{"formula": "Sn4TiS5Se5", "case": "neutral V_Se defect (site 1 of 5) in a sheet, cell size N_atoms = 30", "xc": "DFT (r2SCAN)", "calculated maximum gap around the Fermi energy [eV]": 0.489, "calculated occupied-unoccupied gap [eV]": 0.489}
{"formula": "orthorhombic K2SiP2", "sg": "Ibam, No. 72", "case": "Al_Si defect, 1 in every 6 substituted", "xc": "DFT (r2SCAN)", "calculated maximum gap around the Fermi energy [eV]": 1.601, "calculated occupied-unoccupied gap [eV]": 0.000}